DFT results

formula; system; method; remark; net Mo growth per cycle (100 °C) [atoms/nm²]
Mo growth on Mo(110) by thermal ALD, half-cycle A: MoBr₄, half-cycle B: SiH₄; doses: 10 Pa for 2 s then 100 Pa for 10 s, with 5 s purges; a mean-field microkinetic model on optB88-vdW//rev-vdW-DF2 (worse than guessing on published processes); "this model missed its lab check; some by-products' volatility is assumed; self-limited growth, with solid Mo5Si3 favoured"; 3.3